DFT results

Q: What does HSE06 on r2SCAN geometries give for a Zn atom (bonded to 4 O; 3.23 Å from the defect) at interstitial H (charge -1; as a hydroxyl; nearest metals In at 2.4 Å, In at 2.7 Å, In at 2.7 Å, In at 2.8 Å and Zn at 2.8 Å) in amorphous indium zinc oxide with an atomic In:Zn ratio of 2:1 (remark: such values missed their lab check; a learned potential made the glass; the structure isn't a minimum in HSE06; it may ionize in a larger cell; metals trap two of the electrons, and in HSE06 such forms are almost never as stable as charge +1)?
A: The QCC C_Q for Zn-67 is 23.5 MHz.

Q: What does PBEsol ΔSCF on r2SCAN+rVV10 geometries give for a Mo atom (bonded to 2 O and 2 Cl, and to O of the surface) of intact adsorbed MoO2Cl2 on (OH + H)/Ge(100)-(2×1) (one pair per dimer, all OH on one side of the row) (at a coverage of 0.78/nm²) (remark: not checked against measurements; less sure, as electrons probably drifted into a level that the hole pulls down; less sure for a transition metal in a compound)?
A: The chemical shift of the molybdenum 3d5/2 binding energy relative to Mo with 2 O and 2 Cl neighbours in MoO2Cl2 vapour is -3.38 eV.

Task: estimate the rev-vdW-DF2 result for CH3 adsorbed on the (211) surface of rhodium precovered with 1.7 hfac per nm² (1.78 nm² cell, hfac: hexafluoroacetylacetonate) (remark: this method missed its lab check on clean surfaces; the layer has a lower arrangement that the search missed; the search may have missed a lower arrangement of the layer).
Answer: adsorbate binding energy (negative = attractive) -2.49 eV

Q: What does TASK give for Ni on Si's site near the interface of pseudomorphic Si0.75Ge0.25 on Si(001) (site with 4 bonded Si neighbours, 1.9 Å into Si from interface 1) (remark: one site in one model)?
A: The 0/-1 CTL relative to the Si0.75Ge0.25 VBM is 0.30 eV and the -1/-2 CTL relative to the Si0.75Ge0.25 VBM is 0.71 eV.

Q: What does r2SCAN+rVV10 give for the etch step *Ta + *OH + HF(g) + NH3(g) → *Ta-F + H2O(g) + NH3(g) (HF turning OH into H2O, with NH3 as the proton's relay) on amorphous Ta2O5 with a surface OH density of 4.7 nm⁻² (at a site with one Ta that starts bonded to O at 1.88, O at 1.89, O at 1.90, O at 1.91 and O at 2.05 Å, 1.27 nm² cell) (remark: one patch of a glass that a learned potential made; the surface is metastable, as it has a lower form)?
A: The E_HOMO (slab, before reaction, vs. vacuum) is -6.64 eV, the slab conduction band minimum (CBM) including surface states, relative to vacuum, before reaction is -2.91 eV, the highest occupied energy level of the slab relative to vacuum after the reaction step and removal of any gaseous product is -7.05 eV and the E_LUMO − E_vac of the slab (after the step, any gaseous product desorbed) is -3.33 eV.

Task: estimate the r2SCAN on HSE06 geometries result for the Be_i defect in diamond cubic Si in Fd-3m, no. 227 (charge +1, spin 1/2, about D3d symmetry, nucleus: Si with 1 Be at 2.30 Å and 4 Si at 2.35 to 2.43 Å, 2.3 Å from the atom with the most spin, mean of 6 alike).
Answer: site spin magnetisation (Voronoi-cell integration) 0.023 electrons

Task: estimate the r2SCAN+rVV10//rev-vdW-DF2 result for the reaction TiI4(g) + SiCl4(g) + 4 H2(g) → TiSi(s) + 4 HCl(g) + 4 HI(g) (remark: this method missed its lab check, putting depositions too far uphill).
Answer: E_elec(products) − E_elec(reactants) 6.26 eV, ΔrG at 200 °C, pi = 1 bar for every gas 4.67 eV, ΔrG at 300 °C, pi = 1 bar for every gas 4.37 eV and ΔrG at 400 °C, pi = 1 bar for every gas 4.06 eV

Q: What does r²SCAN give for the Ag_i defect in Ta in P42/mnm, no. 136 (remark: not checked against measurements)?
A: The solution energy of Ag relative to bulk Ag is 4.43 eV.

Q: What does HSE give for the Sn_Hf–Cu_i complex in m-HfO2 (charge +2, spin 1/2, about C1 symmetry, nucleus: Hf with 7 O at 2.05 to 2.21 Å, 2.96 Å from the atom with the most spin) (remark: hardly checked against measurements for such a metal; the isotropic part lacks core polarization)?
A: The smallest-magnitude principal value of the ¹⁷⁷Hf hyperfine tensor is -3.42 MHz, the ¹⁷⁷Hf A-tensor eigenvalue of intermediate magnitude is -3.74 MHz and the ¹⁷⁷Hf principal hyperfine coupling constant (largest in magnitude) is -3.89 MHz.

Q: What does RPBE on r2SCAN geometries give for interstitial Cr (Cr_i) diffusion in W in Pm-3n, no. 223 (remark: not checked against measurements)?
A: The formation energy of the highest transition state for Cr migration, referenced to bulk Cr is 6.29 eV.

Task: estimate the HSE result for a vacancy on the Si site with added H near the Si3N4/Si(001) interface (at a depth of 1.2 Å in the Si from interface 1) (remark: one site in one model; shallow levels aren't counted; includes a wider rearrangement of the stack).
Answer: defect charge stable across the Si bandgap -1 e

Task: estimate the r²SCAN result for the V_B defect in BN in F-43m, no. 216 (net magnetization 3 μB (q = 0), 2 μB (q = -1)) (remark: such barriers missed their lab check, and real ones can be far lower).
Answer: height of the crossing point above the initial-state minimum in the configuration coordinate diagram, hole capture at q = -1 1.11 eV and Eb (Marcus), hole capture, q = -1 1.02 eV

Task: estimate the ωB97M-V/C-PCM//B3LYP-D4 result for the aqueous cleavage of the Ge-O bond of Ge(OGeH3)(OH)2-OGeH3 (a cluster model of GeO2) by HF2⁻ (3 further explicit waters, etchant at 1 mol/L, associative path) (remark: this method missed its lab check; the change with temperature is unreliable).
Answer: common logarithm of the transition-state theory (TST) rate per bond per second in 1 molar etchant at 80 °C 7.0

Task: estimate the HSE06 on r2SCAN geometries result for an O atom (bonded to 1 Ga and 3 Zn; 3.13 Å from the defect) at an O vacancy (charge +2; the missing O was bonded to 4 Zn; nearest metals Zn at 1.9 Å, Zn at 2.0 Å, Zn at 2.3 Å, Zn at 2.4 Å and Ga at 2.9 Å) in amorphous gallium zinc oxide with an atomic Ga:Zn ratio of 1:5 (remark: such values missed their lab check; a learned potential made the glass).
Answer: oxygen-17 quadrupolar coupling C_Q -2.28 MHz

Q: What does PBE0-D3(BJ)//ωB97X-D3(BJ) give for the reaction Nb(CH3)3Cl2(g) + Si2H6(g) → Nb(SiH3)(CH3)2Cl2(g) + SiH3CH3(g) (remark: not checked against measurements)?
A: The enthalpy of activation at 298 K (singlet pathway, from separated reactants) is 108.7 kJ/mol.

Task: estimate the PBE0-D3(BJ)/SMD//B3LYP-D4 result for the aqueous cleavage of the Si-N bond of SiF3-N(SiH3)2 (a cluster model of silicon nitride) by H3PO4 (2 further explicit waters, etchant at 1 mol/L, an alternative to the lowest path found, associative path) (remark: this method missed its lab check; ωB97M-V's Si-N barriers are far below those from measured etch rates).
Answer: free energy of activation ΔG_act (25 °C, max. rise from reactants or any prior minimum) 37.2 kJ/mol